Computed values

Al3PSb2 (space group I-4m2), Se substituting for P, 1 in 5; PBE+D3 (remark: doubtful: it includes the strain energy of another functional's geometry); substitution energy 0.36 eV
orthorhombic Cd1 O4 Si1 Zn1 (space group I2_12_12_1), Al at the Si position (Al_{Si}), 1 in 4; GGA-PBEsol; substitution energy 2.51 eV
tetragonal K1 Mg1 N2 Sc1 (space group P-4m2), Bi at the Mg position (Bi_{Mg}), 1 in 8; DFT-LDA (remark: doubtful: it includes the strain energy of another functional's geometry); substitution energy 3.54 eV
orthorhombic Al3 As2 P1 (space group Imm2), Cd at the Al position (Cd_{Al}) (next to 2 As and 2 P), 1 in 15; r²SCAN; substitution energy 1.87 eV
trigonal Al2 As3 In1 (space group P3m1), Sn at the Al position (Sn_{Al}) (site 1 of 2), under -1% of biaxial strain in the (0001) plane ({111} on the underlying cubic axes), 1 in 8; LAK (remark: doubtful: it includes the strain energy of another functional's geometry); substitution energy 2.18 eV
SnGeO4 (space group Pmn21), In substituting for Sn, 1 in 4; DFT-LDA (remark: doubtful: it includes the strain energy of another functional's geometry); substitution energy 1.95 eV
cubic Co3 Ni1 Si8 (space group Pm-3m), Cu at the Ni position (Cu_{Ni}), 1 in 4; GGA-PBE (remark: doubtful); substitution energy 1.31 eV
B20 CoGe, As at the Ge position (As_{Ge}), 1 in 16; DFT-LDA; substitution energy 0.38 eV
Ge5SiN8 (space group R-3m), S substituting for N (next to 4 Ge), 1 in 16; GGA-PBE (remark: doubtful); substitution energy 3.11 eV
tetragonal Ba1 O6 Sr1 Ti2 (space group P4mm), P at the O position (P_{O}) (site 2 of 4), 1 in 24; SevenNet-0 (machine-learned potential); substitution energy 6.59 eV
tetragonal Ba1 O6 Pb1 Ti2 (space group I4mm), F at the O position (F_{O}) (next to 2 Ti), 1 in 24; r²SCAN (remark: doubtful: it includes the strain energy of another functional's geometry); substitution energy -0.23 eV
Ta5AuS (space group F-43m), P substituting for S, 1 in 4; GGA-PBE; substitution energy -0.01 eV
orthorhombic As1 Nb1 P1 Ta1 (space group Imm2), Si at the As position (Si_{As}), 1 in 9; r²SCAN; substitution energy 0.97 eV
cubic Pb1 Ta3 (space group Pm-3n), Hf at the Ta position (Hf_{Ta}), 1 in 24; GGA-PBEsol; substitution energy -0.14 eV
nitratine (NaNO3), Li at the Na position (Li_{Na}), 1 in 8; GGA-PBE (remark: doubtful: it includes the strain energy of another functional's geometry); substitution energy 0.03 eV
cubic ZrN, Hf at the Zr position (Hf_{Zr}), 1 in 16; MACE-MPA-0 (machine-learned potential); substitution energy -0.19 eV